Computed values

| Crystal | Space group | Case | Theory | Calculated lowest direct band-gap energy E_dir [eV] |
|---|---|---|---|---|
| hexagonal Ga2STe | P-6m2, no. 187 | -1.5% isotropic strain within the (0001) plane | HSE06 | 0.698 |
| WAs2O7 | P21/c | - | PBE | 2.763 |